Formula & Case & Functional & Remark & Result \\
\hline
amorphous InGaZnO4 with 6.9 OH per nm² & In atom (in C2H7InNO; bonded to O and N, and to 2 O of the surface) of the adsorbed product of the step O-In(NMe2)2* + H2O → O-In(NMe2)(OH)* + HNMe2 (earlier: In(NMe2)3 monomer binds at O-H and loses NMe2 as HNMe2), coverage 0.86 per nm² & PBEsol ΔSCF on r2SCAN+rVV10 geometries & its lab check passed, but had no case like this; one small patch, and a learned potential made the glass; the surface is metastable, as it has a lower form; its calibration, in a metal, may not carry over; the product may have lower forms & E$_B$(In 3d5/2) (adsorbate-free surface E$_{vac}$ = 0, calibrated to one experimental line) 449.74 eV \\
amorphous SiO2 with 4.1 OH per nm² & band of the O-H stretch of OH bonded to Si (2 modes per cell) at the reacting site before the step O-H* + SiPh(OMe)3 → O-SiPh(OMe)2* + MeOH, 1.5 nm² cell & r2SCAN+rVV10 & not checked against measurements; one small patch, and a learned potential made the glass & out-of-plane IR intensity per cell 65 km/mol \\